Simulation summary

* clean NiAl(110) surface, surface Al atom (bonded to 6 Ni and 3 Al, and to Cl and P of the adsorbate; level with the adsorbate-free surface's top heavy atom) beside reacted PCl3 (split into P (on Al and Ni) and 3 × Cl (on Al and Ni)), surface coverage 1.08 nm⁻²: r2SCAN+rVV10 (remark: other products may be lower) d_min(Al–Ni) 2.45 Å, distance from Al to its farthest bonded Ni neighbor 2.59 Å, minimum bond distance r_min(Al–Al) 2.87 Å, largest bonded Al–Al distance 2.91 Å, Al–Cl bond length to the adsorbate 2.33 Å, Al–P bond length to the adsorbate 2.48 Å